Computed values

r2SCAN+U+rVV10 gives TlMoBr<sub>5</sub> (P-1, #2) a formation energy of -0.7 eV per atom.

r2SCAN+rVV10 predicts that C12H13ClO (Cc) has a formation energy of 0.0 eV per atom.

DFT (r2SCAN) predicts that LaNiPdSn<sub>2</sub> (P4/nmm, #129) has a formation energy of -0.7 eV per atom.

r2SCAN+rVV10 gives RbBiMnSe<sub>3</sub> (P2<sub>1</sub>/m, #11) a formation energy of -0.9 eV per atom.